DFT results

Task: estimate the DFT-r2SCAN result for Cu2ZnSnS4 (CZTS) (Pmn21, #31).
Answer: calculated energy band gap 0.4 eV